Crystal & Case & Functional & Remark & Areal density of contacts between barium in the film and rhodium in the electrode [per nm²] & Shortest Ba(film)–Rh(electrode) distance [Å] & Mean contact distance d(Ba_film–Rh_electrode) [Å] \\
\hline
shorted ferroelectric capacitor with P4mm BaTiO₃(001) meeting the terminal Rh plane of RhAl(001) at both interfaces & 17 cation planes thick, ending in BaO, CsCl-type RhAl strained to fit the film, abrupt single-domain model, at the interface that the polarization points toward & r2SCAN+rVV10 & not checked against measurements; the electrode is strained by up to 5.7% & 31.8 & 3.04 & 3.89 \\